Calculated properties

Within SCAN, the ruthenium aluminum germanide Ru₄Al₃Ge₃ [Cmmm, no. 65] (remark: doubtful: it includes the strain energy of another functional's geometry) is found to have an energy of mixing from Ru2Al3 and Ru2Ge3 in the I4/mmm structure of -47.67 meV/atom.